crystal  space group  method  result
orthorhombic Li2FeO3  Immm, #71  r2SCAN+U  density 3.91 g/cm³; energy above competing phases 36 meV/atom; states at Fermi level 0.10 per eV per atom
Zr2BSe2  P-3m1  r2SCAN+rVV10  formation energy -1.07 eV per atom